{"formula": "Sc₂B", "sg": "P6̄m2, hexagonal", "xc": "DFT (r2SCAN)", "density ρ [g cm⁻³]": 3.23, "energy above the convex hull of competing phases [meV atom⁻¹]": 20, "energy of cohesion [eV per atom]": 5.18, "N(EF) [per eV per atom]": 0.55}
{"formula": "Td-WSe2", "sg": "Pmn21", "case": "no spin", "xc": "r²SCAN+rVV10", "density ρ [g cm⁻³]": 8.87, "energy of cohesion [eV per atom]": 5.12, "N(EF) [per eV per atom]": 0.08, "lab value": "WSe2 (P63/mmc): cohesive energy = 5.13 eV per atom (heats of formation); WSe2 (hexagonal, P63/mmc): density = 9.2 g/cm³ (298 K)"}
{"formula": "CuGe₂Sb₂", "sg": "P4/mmm, tetragonal", "xc": "r²SCAN+rVV10", "formation energy [eV per atom]": 0.22}
{"formula": "FeAl3Si2", "sg": "Pbcn", "case": "(110) surface, no spin", "xc": "DFT (r2SCAN)", "surface energy σ [J m-2]": 1.32}
{"formula": "Cu₂Ni₂O₅", "sg": "P2/c, monoclinic", "xc": "r²SCAN+U", "mean atomic volume [Å³ per atom]": 9.9}
{"formula": "MoGe₄P₄", "sg": "P1̄, triclinic", "xc": "r²SCAN+rVV10", "mean atomic volume [Å³ per atom]": 18.9}
{"formula": "Mo7N24", "sg": "Im-3m", "xc": "DFT (r2SCAN)", "shear modulus [GPa]": 22, "Young modulus [GPa]": 60}
{"formula": "Sn₅Si", "sg": "P6₃/mcm, hexagonal", "xc": "DFT (r2SCAN)", "total magnetic moment per atom [μB per atom]": 0.00}